Q: What does r2SCAN + spin-orbit coupling + Boltzmann transport with a constant mean free path give for NaZnSb (sodium zinc antimonide) (P4/nmm) (r2SCAN structure) (remark: the same calculation in r2SCAN missed its lab check; its Fermi surface is small, so slight doping could change this greatly; it has a gap, or nearly one, in some functional, so may be no metal; so anisotropic that a polycrystal's value can lie far from the mean)?
A: The apparent charge-carrier density from the modulus of the mean Hall constant at 295 K is 0.0554 ×10²² cm⁻³ and the Hall mobility μH at 295 K per nanometer of mean free path is 7.14 cm²/(V s).

Task: estimate the r2SCAN + spin-orbit coupling + Boltzmann transport with a constant mean free path result for L21 AlPd2Sc (r2SCAN structure) (remark: the same calculation in r2SCAN missed its lab check; the lattice has imaginary phonons at 295 K in one or more functionals).
Answer: apparent charge-carrier density from the modulus of the mean Hall constant at 295 K 5.26 ×10²² cm⁻³ and Hall mobility μH at 295 K per nanometer of mean free path 1.21 cm²/(V s)